Computed values

trigonal AuAg₃In₄ (No. 156), uniaxial strain ε = +1.6% along [0001] | CHGNet 0.3.0 (machine-learned potential) | energy relative to the unstrained cell 0.247 meV/atom | uniaxial stress, positive in tension 0.222 GPa
cubic zinc telluride, ε_biax = +0.75% in the (001) plane | bond-order (force field) | energy relative to the unstrained cell 0.625 meV/atom | mean in-plane stress, positive in tension 0.479 GPa
Pt3Fe (Cmmm), +1.5% biaxial strain in the (001) plane | MEAM (force field) | energy relative to the unstrained cell 6.442 meV/atom | mean in-plane stress, positive in tension 4.785 GPa
trigonal Sc₂Ge₂Te₅ (No. 164), under +6.75% shear between [11̄00] and [0001] | rev-vdW-DF2 | energy relative to the unstrained cell 4.672 meV/atom | shear stress 0.434 GPa
α-platinum dioxide (No. 164), ε_biax = +3.6% in the (0001) plane | DFT (LDA) | energy relative to the unstrained cell 40.35 meV/atom | mean in-plane stress, positive in tension 16.48 GPa
orthorhombic platinum silicide, ε_biax = +1.5% in the (001) plane | PET-OMAD-S (machine-learned potential) | energy relative to the unstrained cell 5.581 meV/atom | mean in-plane stress, positive in tension 3.904 GPa
orthorhombic lead zirconate (No. 38), -3% biaxial strain in (001), no Poisson relaxation | DFT-PBE (remark: doubtful) | energy relative to the unstrained cell 29.89 meV/atom
rhombohedral InGaN₂ (No. 160), ε_biax = +2.25% in the (0001) plane | PET-OMat-S (machine-learned potential) | energy relative to the unstrained cell 12.19 meV/atom | mean in-plane stress, positive in tension 6.075 GPa
hexagonal In₂GaAlO₆ (No. 187), ε_biax = -2.25% in the (0001) plane | PET-OMat-S (machine-learned potential) | energy relative to the unstrained cell 11.86 meV/atom | mean in-plane stress, positive in tension -7.548 GPa
rhombohedral Co₃NiGe₄ (No. 146), ε_biax = +0.8% in the (0001) plane | PET-OMAD-S (machine-learned potential) | energy relative to the unstrained cell 1.400 meV/atom | mean in-plane stress, positive in tension 2.300 GPa
SnSi7C8 (Cm), +4.5% shear strain between [001] and [010] | CHGNet 0.3.0+D3(BJ) (machine-learned potential) | energy relative to the unstrained cell 3.242 meV/atom | shear stress 2.222 GPa
rhombohedral Sn₂SSe (No. 166), ε_biax = -1% in the (112̄0) plane | DFT-PBEsol | energy relative to the unstrained cell 1.567 meV/atom | mean in-plane stress, positive in tension -0.963 GPa
trigonal WMoSe₄ (No. 164), +1.5% biaxial strain in (0001), no Poisson relaxation | GFN1-xTB (tight binding) | energy relative to the unstrained cell 4.779 meV/atom | mean in-plane stress, positive in tension 2.552 GPa
rhombohedral Ta₂Ru₂Ni₃Si₈ (No. 160), ε_biax = +1.5% in the (0001) plane | MACE-MPA-0 (machine-learned potential) | energy relative to the unstrained cell 2.555 meV/atom | mean in-plane stress, positive in tension 1.795 GPa
In5BN4P2 (P3m1), +1% biaxial strain in the (0001) plane | SevenNet-0+D3(BJ) (machine-learned potential) | energy relative to the unstrained cell 1.275 meV/atom | mean in-plane stress, positive in tension 1.237 GPa
tetragonal PbSnO₂ (No. 99), ε_biax = +2.4% in the (001) plane | r2SCAN+rVV10 | energy relative to the unstrained cell 10.04 meV/atom | mean in-plane stress, positive in tension 3.651 GPa
Ge2O3H2 (R-3), +2.25% shear strain between [11-20] and [1-100] | PET-MAD-S 1.6+D3(BJ) (machine-learned potential) | energy relative to the unstrained cell 0.106 meV/atom | shear stress 0.122 GPa
triclinic silica (No. 1), ε_biax = -2% in the (001) plane | Tersoff (force field) | energy relative to the unstrained cell 3.936 meV/atom | mean in-plane stress, positive in tension -1.659 GPa
BN, sheet, +0.8% biaxial strain in its plane | DFT-PBEsol | energy relative to the unstrained cell 3.307 meV/atom | mean in-plane stress, positive in tension 2.788 N/m
rhombohedral Ge₅SiC₂ (No. 160), ε_biax = +2% in the (0001) plane | PET-MAD-S 1.6 (machine-learned potential) | energy relative to the unstrained cell 8.004 meV/atom | mean in-plane stress, positive in tension 3.779 GPa
orthorhombic InGa₂Al₂Sb₅ (No. 44), ε_biax = -1% in the (100) plane | MACE-MPA-0 (machine-learned potential) | energy relative to the unstrained cell 1.892 meV/atom | mean in-plane stress, positive in tension -0.987 GPa
orthorhombic disilicon dinitride oxide (No. 36), ε_biax = -3% in the (001) plane | MACE-MPA-0 (machine-learned potential) | energy relative to the unstrained cell 19.53 meV/atom | mean in-plane stress, positive in tension -8.156 GPa
A15 triniobium aluminide, ε_biax = -1% in the (110) plane | DFT-PBEsol (remark: doubtful) | energy relative to the unstrained cell -0.328 meV/atom
rhombohedral BiSb₇Te₁₂ (No. 160), ε_biax = +1% in the (0001) plane | PET-OMAD-S+D3(BJ) (machine-learned potential) | energy relative to the unstrained cell 0.902 meV/atom | mean in-plane stress, positive in tension 0.455 GPa
WSSe, two-dimensional crystal, in-plane ε_xx = ε_yy = +0.5% | GFN1-xTB (tight binding) | energy relative to the unstrained cell 0.612 meV/atom | mean in-plane stress, positive in tension 0.639 N/m
rhombohedral NaLiTaVO₆ (No. 146), ε_biax = +2.4% in the (112̄0) plane | DFT (LDA) | energy relative to the unstrained cell 8.272 meV/atom | mean in-plane stress, positive in tension 5.489 GPa
cubic lithium fluoride (No. 225), ε_biax = +1% in the (001) plane | RPBE+D3 | energy relative to the unstrained cell 0.129 meV/atom | mean in-plane stress, positive in tension 0.975 GPa
α-silicon nitride, ε_biax = -1.6% in the (101̄0) plane | DFT-PBE (remark: doubtful) | energy relative to the unstrained cell 8.132 meV/atom
cubic Li₆MgF₈ (No. 225), ε_biax = +2% in the (110) plane | DFT-PBEsol | energy relative to the unstrained cell 2.772 meV/atom | mean in-plane stress, positive in tension 2.421 GPa
monoclinic PtPd₂NiGe₄ (No. 6), ε_biax = -1.5% in the (001) plane | PET-OMat-S (machine-learned potential) | energy relative to the unstrained cell 3.856 meV/atom | mean in-plane stress, positive in tension -2.540 GPa
orthorhombic Si₂GeSn (No. 25), ε_biax = -1.6% in the (001) plane | DFT-PBE | energy relative to the unstrained cell 5.042 meV/atom | mean in-plane stress, positive in tension -2.001 GPa
trigonal Mo₂S₃Se (No. 156), +3% axial strain along [11̄00] at fixed cross-section | HSEsol (remark: doubtful: it includes the strain energy of another functional's geometry) | energy relative to the unstrained cell 17.09 meV/atom